cubic Ca<sub>4</sub>Cl<sub>5</sub>F<sub>3</sub> (P-43m) by WC => ΔH<sub>f</sub> -2.82 eV per atom
orthorhombic ordered W<sub>0.5</sub>Mo<sub>0.5</sub>S<sub>2</sub> (Pmma), two-dimensional structure, 2 ML by PBE => E<sub>vac</sub> − E<sub>CBM</sub> 4.18 eV
trigonal CrFe<sub>2</sub> (P-3m1) by PBEsol => magnetic moment per atom 1.21 μB/atom
hexagonal ScAuGa (11-20) (P6<sub>3</sub>mc), 8.9 Å thick by r2SCAN => calculated band gap E<sub>g</sub> 0.00 eV